DFT results

According to HSE06, tetragonal Ta<sub>4</sub>CuGa (space group No. 97) has a bulk elastic modulus of 209 GPa.
According to PBEsol, tetragonal KNa<sub>2</sub>SbO<sub>4</sub> (space group No. 121) has a bulk elastic modulus of 37 GPa.
At the MACE-MPA-0 (machine-learned potential) level, orthorhombic TaNb<sub>2</sub>V<sub>3</sub>Mn<sub>6</sub> (space group No. 65) shows a bulk elastic modulus of 239 GPa.
According to SevenNet-l3i5 (machine-learned potential), cubic CaLiLuIn (space group No. 216) has a bulk elastic modulus of 39 GPa.
According to PBEsol, hexagonal PdAg (space group No. 187) has a bulk elastic modulus of 159 GPa.
At the PBEsol level, orthorhombic KCaI<sub>2</sub>Br (space group No. 63) shows a bulk elastic modulus of 18 GPa.
At the BEEF-vdW level, trigonal Na<sub>2</sub>BaO<sub>2</sub> (space group No. 164) shows a bulk elastic modulus of 55 GPa.
According to PBEsol, Y3CuZn2 (space group P4/mmm) has a bulk elastic modulus of 70 GPa.
At the PET-OMat-S (machine-learned potential) level, CaSnN2 (space group I-42d, #122) (remark: doubtful: it relaxed to a cell whose proportions differ from the given one's by over 8%) shows a bulk elastic modulus of 83 GPa.
At the MACE-MPA-0 (machine-learned potential) level, orthorhombic Pd<sub>3</sub>Cu<sub>2</sub>Ge (space group No. 65) shows a bulk elastic modulus of 148 GPa.
According to PET-MAD-S 1.6 (machine-learned potential), tetragonal BaAgGa<sub>3</sub> (space group No. 119) has a bulk elastic modulus of 50 GPa.
According to PBEsol, tetragonal RuPdGa<sub>2</sub> (space group No. 123) has a bulk elastic modulus of 198 GPa.
At the PBEsol level, trigonal Co<sub>2</sub>Al<sub>2</sub>Ge (space group No. 164) shows a bulk elastic modulus of 163 GPa.
At the PET-OMat-S (machine-learned potential) level, monoclinic NiPd<sub>5</sub>Ag<sub>2</sub> (space group No. 10) shows a bulk elastic modulus of 144 GPa.
According to PBEsol, trigonal BeHg<sub>2</sub>Te<sub>3</sub> (space group No. 156) has a bulk elastic modulus of 45 GPa.
According to HSE12s, tetragonal FeCd<sub>2</sub>Ag (space group No. 123) (remark: doubtful) has a bulk elastic modulus of 68 GPa.